First-principles data

m-ZrO2(-111) hydroxylated with 4.5 bridging OH nm⁻², reaction O-H* + MoO2Cl2 → O-MoO2Cl* + HCl at a full inhibitor layer of trimethoxy(propyl)silane (bound by Si(nPr)(OMe)3 + H* → SiC5H13O2* + CH4O; 2.3 per nm²), surface cell area 1.33 nm², p = 10 Pa by transition-state theory on optB88-vdW//r2SCAN+rVV10 (remark: not checked against measurements; no saddle was found; the products lie above the transition state; with estimated vibrations) => log10 γ (γ = reaction probability per collision) at 400 °C -10.2
amorphous HfO2 with 6.7 OH per nm², reaction OH* + tBuCOOH → O2CtBu* + H2O (tBuCOOH = pivalic acid), 1.19 nm² cell, gas at 10 Pa by transition-state theory on ωB97M-V//r2SCAN+rVV10 (remark: r2SCAN+rVV10 missed its lab check on sticking probabilities; an upper limit; no saddle was found; one patch of a glass that a learned potential made; with estimated vibrations) => log10 γ (γ = reaction probability per collision) at 250 °C 0.0